Calculated properties

ordered Hf0.5Zr0.5O2 (Pc, No. 7), W-vacancy pair (W_{Hf}–Vac_{Hf}), polar orthorhombic phase, Hf and Zr in alternate (001) planes, charge -1, spin 1/2, about C1 symmetry, nucleus: W with 7 O at 1.74 to 2.30 Å, part of the defect, 3.67 Å from the atom with the most spin
functional: HSE06
remark: transition-metal guests' couplings missed their lab check; this charge is never the stable one; the PAW potential made test molecules' isotropic parts too large; the isotropic part lacks core polarization; in a test radical the isotropic part was over 25% off the all-electron value
isotropic ¹⁸³W hyperfine coupling a: 0.06 MHz